Computed values

compound	theory	remark	energy barrier measured from the isolated adsorbed reactants [eV]
elementary step CH2C(C)C* + O* → CHC(C)C* + OH* on Ru(10-15)	rev-vdW-DF2	this method missed its lab check	2.05
elementary step MoO2(CH3)I* + H* → MoO2I* + CH4* on Mo(321)	optB88-vdW//rev-vdW-DF2	the same calculation in rev-vdW-DF2 missed its lab check; only an estimate, as no saddle converged	1.55
H2O(ad) + O(ad) → 2 OH(ad) on (111)-oriented Rh	rev-vdW-DF2	this method missed its lab check; a lower minimum lies just before the saddle	0.37
reaction H2O* + O* → 2 OH* on Si-terminated tetragonal MoSi2(112)	RPBE//rev-vdW-DF2	a lower minimum lies just before the saddle; the top lies below the separated reactants or products	-0.19
formation of cyclo[C(CHCH3)CHCHCHCH]* and OH* from adsorbed ethylcyclopentadienyl and O* on Ir(111)	rev-vdW-DF2	this method missed its lab check; the barrier may be too low, as DFT didn't follow the whole path	1.06
the reaction Al(N(CH3)2)3* + TaI5* → Al(N(CH3)2)3I* + TaI4* on Al-terminated Al3Ta(110)	r2SCAN+rVV10//rev-vdW-DF2	the same calculation in rev-vdW-DF2 missed its lab check	1.22